Computed values

Formula & Space group & System & Theory & Average lattice thermal conductivity at 300 K from the Boltzmann transport equation with r2SCAN [W m⁻¹ K⁻¹] & r2SCAN phonon thermal conductivity κ$_{ph}$ in the direction of poorest heat conduction at 300 K [W m⁻¹ K⁻¹] & Lattice thermal conductivity anisotropy κ$_{max}$/κ$_{min}$ at 300 K (r2SCAN) & Average frequency-normalised phonon broadening at 300 K at the r2SCAN level [%] & off-diagonal fraction κ$_{OD}$/κ$_L$ at 300 K (BTE, r2SCAN) [%] \\
\hline
O$_6$SSm$_2$ & C2/c & temperature: 300 & Boltzmann equation in r2SCAN & 4.27 & 2.67 & 2.0 & 1.5 & 7 \\